First-principles data

Ti5Si3 (space group P63/mcm), In substituting for Si, 1 in 12
functional: r2SCAN
substitution energy: 2.18 eV

ordered Mg0.2Zn0.8O (space group Immm, #71), Al incorporated on the Zn sublattice (site 1 of 2), 1 out of 20
functional: optB88-vdW
remark: doubtful: it includes the strain energy of another functional's geometry
substitution energy: -2.87 eV

Sr3Cu4As4 (space group P-3m1, #164), Ba incorporated on the Sr sublattice (site 2 of 2), 1 out of 9
functional: LDA
remark: doubtful: it includes the strain energy of another functional's geometry
substitution energy: 0.28 eV

rhombohedral BiAlO3 (space group R3c), Ta substituting for Bi, 1 in 8
functional: rSCAN
remark: doubtful: it includes the strain energy of another functional's geometry
substitution energy: 0.19 eV

PtAgCu5Al (space group R3m, #160), Li incorporated on the Ag sublattice, 1 out of 4
functional: r2SCAN+SOC
remark: doubtful: it includes the strain energy of another functional's geometry
substitution energy: -0.84 eV

BiAt (space group C2/m, #12), Sb incorporated on the Bi sublattice (3-fold site), 1 out of 12
functional: rVV10
substitution energy: 0.02 eV

Hf5AlSn2 (space group C2/c, #15), Sc incorporated on the Hf sublattice (15-fold site), 1 out of 20
functional: rev-vdW-DF2
remark: doubtful: it includes the strain energy of another functional's geometry
substitution energy: -0.15 eV

CoSO4 (space group Pnma, #62), N incorporated on the O sublattice (3-fold site), 1 out of 32
functional: HSE06
remark: not the ground state; doubtful: it includes the strain energy of another functional's geometry
substitution energy: 4.40 eV

InAl5N5As (space group P3m1, #156), Sn incorporated on the In sublattice, 1 out of 4
functional: r2SCAN
substitution energy: 0.59 eV

Ta4W3 (space group R-3m, #166), Nb incorporated on the Ta sublattice (next to 5 Ta and 3 W), 1 out of 16
functional: r2SCAN+SOC
substitution energy: -0.02 eV

InGa2 (space group Fd-3m, #227), Pb incorporated on the In sublattice, 1 out of 8
functional: MACE-MPA-0 (machine-learned potential)
substitution energy: 0.05 eV

P2WO8 (space group P-1, #2), S incorporated on the O sublattice (site 4 of 6), 1 out of 32
functional: r2SCAN
remark: doubtful: it includes the strain energy of another functional's geometry
substitution energy: 3.98 eV